Formula	Symmetry	System	Functional	Result
HfPtGe	P6_3mc	-	r2SCAN meta-GGA	elastic shear modulus 66 GPa; Young's modulus (Y) 173 GPa
PtGe3O8	P-42_1m	-	r2SCAN meta-GGA	bulk modulus 252 GPa
NdBN3H3	P6_3/m	-	r2SCAN meta-GGA	bulk modulus 52 GPa
SrPdSe	Cmcm	-	HSE06 hybrid DFT	calculated electronic band gap 0.89 eV
Ca4AgZn3 (001)	Pmm2	-	r2SCAN meta-GGA	E_surf 0.51 J/m^2
K2NiTe2	Immm	-	r2SCAN+rVV10	bulk modulus 28 GPa
Al6Mo8ReN18	Amm2	rich: N	r2SCAN meta-GGA	γ (most stable face and termination, N-rich limit) 0.92 J/m^2
LiAlSi2As4	Pc	-	derived from HSE06, and from the study of doping limits (r2SCAN, against HSE06's band edges)	energy difference between the n-type and p-type doping limits 0.73 eV
Li3Zn4VS8	P-4	Cu interstitial (Cu_i)	r2SCAN meta-GGA	net cell magnetic moment change ΔM for one added Cu atom 1 Bohr magnetons
AgCuZnSiS4	I-4	-	r2SCAN+rVV10	heat of formation -0.61 eV/atom
Mg2Zn9GeF24	C2/m	-	HSE06 hybrid DFT	calculated electronic band gap 4.80 eV
NdCo4B	P6/mmm	-	r2SCAN meta-GGA	heat of formation -0.13 eV/atom